First-principles data

[DFT (PBEsol)] C49 HfSi2, at a pressure of 8 GPa: DOS within ~0.2 eV of EF = 0.199 states/eV per atom
[HSE06 hybrid DFT] O4 Si1 Sn1 in P6_3: calculated band gap = 5.05 eV